Crystal & Symmetry & Method & Remark & Result \\
\hline
Sn(100) on a CdZnTe$_{2}$(100) [zincblende (110)] substrate & - & r2SCAN+rVV10 with HSE06 band edges & this method failed a lab check: a barrier's change between two metals on one substrate & φ$_{Bn}$ 0.861 eV; φ$_{Bp}$ 0.669 eV \\
W(110) on Sc2O3(110) (bixbyite structure) & - & r2SCAN+rVV10 & this method failed a lab check: a work of adhesion's change between two substrates & interface separation energy 1.75 J/m²; work of adhesion (limited to the metal's work of cohesion) 1.75 J/m²; Young's contact angle 124 degrees \\
RbBr(110)/rhombohedral Al$_{2}$O$_{3}$(01$\bar{1}$2) & - & r2SCAN+rVV10 with HSE06 band edges & - & hole barrier from the film into the substrate 0.701 eV; electron barrier from the substrate into the film -2.13 eV \\
P63/mmc MnSb(10-10) on I-42d ZnSiAs2(101) & - & r2SCAN+rVV10 & this method failed a lab check: work of separation & work of separation per unit area 0.982 J/m² \\
AlInP$_{2}$(100) [zincblende (110)]/ZnSnP$_{2}$(110) & - & r2SCAN+rVV10 with HSE06 band edges & - & hole barrier from the film into the substrate -0.303 eV; electron barrier from the substrate into the film 0.167 eV \\
Im-3m Na(110) on I4/mmm Li2CN2(101) & - & r2SCAN+rVV10 with HSE06 band edges & this method failed a lab check: a barrier's change between two metals on one substrate & φ$_{Bn}$ 1.48 eV; φ$_{Bp}$ 3.44 eV \\
amorphous Be$_{0.5}$Zr$_{0.5}$O$_{0.91}$N$_{0.39}$/4H-SiC & - & r²SCAN & a learned potential made the glass & density of the dielectric 4.49 g/cm^3; electronic contribution to the insulator's dielectric constant 4.72 \\
Ca2CuAl4Ge2 & I4/mmm & r²SCAN & - & mass per unit volume 3.77 g/cm^3; decomposition energy (negative if stable) 29 meV per atom; atomisation energy per atom 3.79 eV atom⁻¹; density of states at the Fermi level 0.31 per eV per atom \\
TbAs(100)/InGaZnO$_{4}$(11$\bar{2}$0) & - & r2SCAN+rVV10 & - & closest atomic contact across the interface 2.09 Å; interface dipole -0.208 eV \\
I4/mmm RbAgO(101) on Pmc21 ScAlN2(100) [wurtzite (11-20)] & - & r2SCAN+rVV10 with HSE06 band edges & - & hole barrier from the film into the substrate 0.939 eV; electron barrier from the substrate into the film -0.390 eV \\
GaAs/Al$_{0.25}$Ga$_{0.75}$As$_{0.5625}$Sb$_{0.4375}$ heterojunction, strained to GaAs (001) & - & HSE06 + SOC & - & electron barrier from the first layer into the second layer 0.302 eV; hole barrier from the first layer into the second layer -0.480 eV; calculated energy gap of the first layer 1.30 eV; calculated energy gap of the second layer 1.13 eV \\
AlInAs$_{2}$(100) [zincblende (110)]/monoclinic HfO$_{2}$(111) & - & r2SCAN+rVV10 & - & work of separation per unit area 1.15 J/m²; closest atomic contact across the interface 1.84 Å; interface dipole 1.09 eV \\
ZrCoZn & #74 & r²SCAN & - & maximum on-site magnetic moment 1.67 μ_B; magnetization 0.22 T; magnitude of the spin polarisation of the Fermi-level density of states 4 %; lowest energy among non-FM spin configurations, referenced to FM 45 meV per magnetic atom \\
F-43m GaAs(111)B on P63/mmc InSe(0001) & - & r2SCAN+rVV10 & - & work of separation per unit area 0.342 J/m²; closest atomic contact across the interface 2.53 Å; interface dipole 0.553 eV \\
β-Al$_{1.5}$In$_{0.5}$O$_{3}$/β-AlGaO$_{3}$ heterojunction, strained to β-Ga$_{2}$O$_{3}$ (010) & - & a dielectric-dependent hybrid + SOC & - & electron barrier from the first layer into the second layer 0.270 eV; calculated energy gap of the first layer 6.08 eV; calculated energy gap of the second layer 6.12 eV \\
TiW(110) [bcc (110)]/Ru$_{2}$Si(001), lattice match 2 & - & r2SCAN+rVV10 & - & work of separation per unit area 4.80 J/m²; closest atomic contact across the interface 2.40 Å; ΔΦ (film relative to the substrate) -0.0576 eV \\
hexagonal CdS(10$\bar{1}$0)/AgInTe$_{2}$(001) & - & r2SCAN+rVV10 & - & work of separation per unit area 0.391 J/m²; closest atomic contact across the interface 2.55 Å; interface dipole -0.340 eV \\
TaC(100)/ZrRu(100), lattice match 2 & - & r2SCAN+rVV10 & - & work of separation per unit area 5.09 J/m²; closest atomic contact across the interface 2.00 Å; ΔΦ (film relative to the substrate) -0.394 eV \\
ZrN(100) on a Cu$_{3}$PSe$_{4}$(110) substrate & - & r2SCAN+rVV10 with HSE06 band edges & this method failed a lab check: a barrier's change between two metals on one substrate & φ$_{Bn}$ 0.307 eV; φ$_{Bp}$ 0.765 eV \\
Li(110)/ZrRh$_{3}$(110), lattice match 2 & - & r2SCAN+rVV10 & - & work of separation per unit area 2.77 J/m²; closest atomic contact across the interface 2.45 Å; ΔΦ (film relative to the substrate) -1.10 eV \\
ZnSe(110)/AlInP$_{2}$(100) [zincblende (110)] & - & r2SCAN+rVV10 & - & work of separation per unit area 1.65 J/m²; closest atomic contact across the interface 2.32 Å; interface dipole -0.147 eV \\
I4/mmm WSi2(101) on F-43m AlSb(110) & - & r2SCAN+rVV10 with HSE06 band edges & this method failed a lab check: a barrier's change between two metals on one substrate & φ$_{Bn}$ 0.635 eV; φ$_{Bp}$ 0.919 eV \\
cubic CdSe(110)/InP(110) & - & r2SCAN+rVV10 with HSE06 band edges & - & hole barrier from the film into the substrate -0.436 eV; electron barrier from the substrate into the film -0.428 eV \\
ScS(100)/YP(100) & - & r2SCAN+rVV10 & - & work of separation per unit area 0.742 J/m²; closest atomic contact across the interface 2.94 Å; ΔΦ (film relative to the substrate) -1.24 eV \\
ThO$_{2}$(111)/AlP(111)A, lattice match 2 & - & r2SCAN+rVV10 & - & work of separation per unit area 1.82 J/m²; closest atomic contact across the interface 1.85 Å; interface dipole -1.48 eV \\
monolayer α-In2Se3 (tetrahedral In down) on Cu(111) & - & r2SCAN+rVV10 with HSE06 band edges & this method failed a lab check: a barrier's change between two contacts, against spectra & φ$_{Bn}$ 0.289 eV; φ$_{Bp}$ 1.25 eV \\
Be/InAlP$_{2}$(110) & - & r²SCAN & - & interfacial energy 1.57 J/m² \\
Ni$_{3}$Se$_{2}$(11$\bar{2}$0)/ferroelectric orthorhombic HfO$_{2}$(110), lattice match 2 & - & r2SCAN+rVV10 & this method failed a lab check: work of separation & work of separation per unit area 1.86 J/m² \\
CuCdAlTe$_{3}$ & #8 & DD-RSH-CAM with spin-orbit coupling & - & calculated band gap 1.67 eV \\
Th$_{3}$N$_{4}$(0001)/ZnSe(111)A & - & r2SCAN+rVV10 with HSE06 band edges & - & hole barrier from the film into the substrate -0.00833 eV; electron barrier from the substrate into the film -0.115 eV \\
Na$_{3}$As(0001)/CaZn$_{2}$As$_{2}$(0001), lattice match 2 & - & r2SCAN+rVV10 & - & work of separation per unit area 0.752 J/m²; closest atomic contact across the interface 2.45 Å; interface dipole -2.29 eV \\
AgTaO3/PbHf0.25Ge0.75O3 on PbHf0.25Ge0.75O3(001) & - & a dielectric-dependent hybrid + SOC & this method failed a lab check: barrier for electrons & electron barrier from the first layer into the second layer -0.0400 eV \\